First-principles data

compound	symmetry	method	E_form [eV atom⁻¹]
LiY7Ni7TiF40	P1, triclinic	r²SCAN+U	-3.45